Fr₂RbNbF₆ (#225) by DFT (r2SCAN) → formation energy -3.02 eV atom⁻¹